Calculated properties

Q: What does r2SCAN give for Sn2TaNbSe4 in P-6m2?
A: The mean interband ε2 from 800 to 2500 nm is 13.

Task: estimate the r2SCAN result for MnPdCu2 in P4/mmm, tetragonal.
Answer: mean interband ε2 from 800 to 2500 nm 34

Task: estimate the r2SCAN result for LaPd2BiAs in P4/nmm.
Answer: mean interband ε2 from 800 to 2500 nm 33

Q: What does r2SCAN give for TbRu2Si2 in I4/mmm, tetragonal?
A: The mean interband ε2 from 800 to 2500 nm is 22.

Q: What does r2SCAN give for Sc3IrPd2Sn3 in P-62m, hexagonal?
A: The mean interband ε2 from 800 to 2500 nm is 12.

Q: What does r2SCAN give for Ag4Zn in Immm, orthorhombic?
A: The mean interband ε2 from 800 to 2500 nm is 6.6.

Task: estimate the r2SCAN result for Sn3P4 in C2/m.
Answer: mean interband ε2 from 800 to 2500 nm 16

Q: What does r2SCAN give for Sr8In in I4/mmm?
A: The mean interband ε2 from 800 to 2500 nm is 30.

Task: estimate the r2SCAN result for LaScCu2As4 in P4mm, tetragonal.
Answer: mean interband ε2 from 800 to 2500 nm 18

Q: What does r2SCAN give for MoIrPt in Imm2, orthorhombic?
A: The mean interband ε2 from 800 to 2500 nm is 43.

Task: estimate the r2SCAN result for Mg2Rh5B2As in P4/mbm, tetragonal.
Answer: mean interband ε2 from 800 to 2500 nm 31

Task: estimate the r2SCAN result for ZrTiSi4 in Amm2, orthorhombic.
Answer: mean interband ε2 from 800 to 2500 nm 33

Task: estimate the r2SCAN result for Zr5Rh6In in Immm, orthorhombic.
Answer: mean interband ε2 from 800 to 2500 nm 37

Q: What does r2SCAN give for La2Cu3AuAs4 in P-4m2, tetragonal?
A: The mean interband ε2 from 800 to 2500 nm is 20.

Task: estimate the r2SCAN result for La3Pt4Sn4 in Immm.
Answer: mean interband ε2 from 800 to 2500 nm 31

Task: estimate the r2SCAN result for Mg4Pd5Ga in P4/mmm, tetragonal.
Answer: mean interband ε2 from 800 to 2500 nm 20

Q: What does r2SCAN give for Cu2AsTeSe2 in Cmc2_1, orthorhombic?
A: The mean interband ε2 from 800 to 2500 nm is 9.7.

Q: What does r2SCAN give for MgPd14In in P4/mmm, tetragonal?
A: The mean interband ε2 from 800 to 2500 nm is 51.

Task: estimate the r2SCAN result for YZrIn6 in P4/mmm, tetragonal.
Answer: mean interband ε2 from 800 to 2500 nm 34

Task: estimate the r2SCAN result for HfZr3Bi2P2 in P3m1, trigonal.
Answer: mean interband ε2 from 800 to 2500 nm 35

Q: What does r2SCAN give for Y2Ru2Ge2C in C2/m, monoclinic?
A: The mean interband ε2 from 800 to 2500 nm is 27.

Q: What does r2SCAN give for MgIr6Ga5 in Cmmm, orthorhombic?
A: The mean interband ε2 from 800 to 2500 nm is 21.

Task: estimate the r2SCAN result for Pt9SnSb2 in P2/m.
Answer: mean interband ε2 from 800 to 2500 nm 27

Task: estimate the r2SCAN result for Mg2Au3 in I4/mmm, tetragonal.
Answer: mean interband ε2 from 800 to 2500 nm 42

Task: estimate the r2SCAN result for NbV3Mn4 in Pmmm, orthorhombic.
Answer: mean interband ε2 from 800 to 2500 nm 27

Q: What does r2SCAN give for AcIrBeN in P4/nmm, tetragonal?
A: The mean interband ε2 from 800 to 2500 nm is 15.

Task: estimate the r2SCAN result for La2Ru2B2C in C2/m, monoclinic.
Answer: mean interband ε2 from 800 to 2500 nm 23

Task: estimate the r2SCAN+rVV10 result for Y5BiTe4 in Immm, orthorhombic.
Answer: mean interband ε2 from 800 to 2500 nm 3.5

Q: What does r2SCAN give for VMn2Rh in P4/mmm, tetragonal?
A: The mean interband ε2 from 800 to 2500 nm is 23.

Q: What does r2SCAN give for LaNiAl4 in Pmma, orthorhombic?
A: The mean interband ε2 from 800 to 2500 nm is 37.

Q: What does r2SCAN give for Ta3MoGa2C2 in P3m1, trigonal?
A: The mean interband ε2 from 800 to 2500 nm is 33.

Q: What does r2SCAN give for Sc6GaAs2S3 in C2/m?
A: The mean interband ε2 from 800 to 2500 nm is 16.